Calculated properties

| crystal | space group | case | method | remark | result |
|---|---|---|---|---|---|
| one Fe atom on free-standing pristine monolayer InSe | - | - | rev-vdW-DF2 on r²SCAN+rVV10 geometries | the same calculation in r2SCAN+rVV10 missed its lab check; may not be converged | ETS − E_free atom for penetration through the sheet -1.70 eV |
| non-crystalline InGaZnO4 formed by cooling at 3 kelvin per picosecond | - | In atom (neighbours O at 2.10, 2.12, 2.16, 2.23, 2.24 and 2.41 Å; nearest metal Zn at 2.95 Å; 4.71 Å from the defect) at an O vacancy (charge +1; the missing O was bonded to 1 Ga and 3 Zn; nearest metals Ga at 1.8 Å, Zn at 2.1 Å, Zn at 2.9 Å, Zn at 3.1 Å and Ga at 3.3 Å) | r2SCAN | a learned potential made the glass; it may ionize in a larger cell; this form is never the stable one in HSE06 | s-orbital spin population in the atom's PAW sphere 0.002 electrons; p component of the local spin magnetization in the PAW sphere 0.001 electrons; l = 2 spin population in the atom's PAW augmentation sphere 0.000 electrons |
| subsurface interstitial H under the stepped Mo(321) surface | - | the most weakly bound atom of an adsorbed layer of 10.8 H atoms/nm² (6 per cell), with the others left on the surface, most stable site up to 2.15 Å deep | BEEF-vdW on rescaled rev-vdW-DF2 geometries | the same calculation in rev-vdW-DF2 missed its lab check on pure metals | E − E(H on surface) 1.08 eV |
| HO2⁻-mediated Ge–H bond oxidation of the SiGe model cluster Ge(SiH3)2(OH)–H in aqueous solution | - | 3 further explicit waters, etchant at 1 mol/L, multistep oxidation | ωB97M-V/SMD//B3LYP-D4 | this method missed its lab check; probably too high, as this functional overestimates saddles with a long O-O bond; ωB97M-V's barriers for Ge and SiGe are far above those from measured etch rates | electronic part (gas phase) of the Gibbs activation barrier at 25 °C 3.1 kJ mol⁻¹; implicit solvation contribution to the free energy barrier at 25 °C 59.4 kJ mol⁻¹; ΔZPE‡ at 25 °C 1.4 kJ mol⁻¹; thermal contribution to the activation enthalpy (excluding zero-point energy) at 25 °C 1.7 kJ mol⁻¹; entropic component of the activation free energy (−TΔS, 25 °C) 50.3 kJ mol⁻¹ |
| hexagonal TiB2 | P6/mmm | Al solute, rich limits set by the pure elements or spontaneous vacancies, ignoring other compounds | PBEsol on r²SCAN geometries | not checked against measurements; may not be converged with the cell's size; this route is in doubt | activation energy for interstitial diffusion at equilibrium under Ti-rich conditions, referenced to the most stable site 8.69 eV; activation energy for interstitial diffusion at equilibrium under B-rich conditions, referenced to the most stable site 11.68 eV |
| amorphous Si3N4 with 4.3 NH2 and 4.3 NH per nm² | - | reaction N-H* + Si(nPr)Cl3 → N-Si(nPr)Cl2* + HCl (Si(nPr)Cl3 = trichloro(propyl)silane), 1.16 nm² cell | r²SCAN+rVV10 | this method missed its lab check on barriers; its edge-sharing tetrahedra may be unusually reactive; one patch of a glass that a learned potential made; the slab has a lower form | barrier height measured from the adsorbed state 0.53 eV; saddle-point energy relative to the isolated reactants -0.15 eV |
| polar orthorhombic (Pca21) HfO2 with La on 6.25% of the cation sites and Ta on 6.25% of the cation sites | - | (001) film at -2% biaxial strain, one quasi-random Hf28La2Ta2O64 cell, single domain, axis 1 the long one and 3 along the polarization as counted from fluorite | LDA | not checked against measurements | elastic tensor component C11 457 GPa; elastic tensor component C22 417 GPa; elastic tensor component C33 419 GPa; elastic tensor component C23 165 GPa; elastic tensor component C13 161 GPa; elastic tensor component C12 209 GPa |
| gas-phase reaction Mo(CO)5(py) → Mo(CO)5 + pyridine | - | py: pyridine | PBE0-D3(BJ) | - | d_reactant(Mo-N), leaving ligand 2.294 angstrom; total Wiberg-Mayer bond order to the leaving ligand 0.30; relaxed stretching force constant of the bond being broken 113 N/m; total Bader charge of the departing ligand in the reactant complex 0.07 e; electronic dissociation energy with fragments kept at their geometries in the reactant 148 kJ mol⁻¹ |
| hexagonal Al9Ni2Sr | P6/mmm | r2SCAN structure | LAK | - | mean Fermi velocity vF 6.88 ×10⁵ m/s |
| bare Ru(0001) | - | ordered monolayer of the thiol C12H26S (R-SH → RS* + ½ H2, R = dodecyl) | BEEF-vdW on rev-vdW-DF2 geometries | not checked against measurements; a small difference, which magnifies errors | reaction energy per additional molecule as coverage goes from 3.97 to 4.54 nm⁻² (negative if favourable) -2.2 eV; reaction energy per additional molecule as coverage goes from 4.54 to 5.29 nm⁻² (negative if favourable) -3.7 eV |
| Si(100)-(2×1):H with one H on each dimer atom | - | etch step H2O2(g) → H2O (near the surface, with no covalent bond to it) + O (on the site's own Si and its neighbour Si), with the surface's Si-Si (the named bond) parted (the first reaction of H2O2 near the Si-Si dimer bond of (*O)(*Si)(*SiH)SiH; O inserted in one of its back bonds), 1.18 nm² cell | r²SCAN+rVV10 | - | zero-point vibrational energy correction to the barrier from the adsorbed state -0.05 eV; zero-point contribution to the energy of the transition state above the separated reactants -0.01 eV; ΔZPE_ads (before reaction) 0.05 eV; zero-point vibrational energy correction to the reaction energy, separated reactants to product 0.05 eV |
| substitutional Hf at a site 4.4 Å below the Ir(111) surface | - | - | r²SCAN+rVV10 on rescaled rev-vdW-DF2 geometries | the same calculation in rev-vdW-DF2 missed its lab check on pure metals | substitutional formation energy E_form (Hf supplied by solid hafnium, Ir removed to solid iridium) -2.69 eV |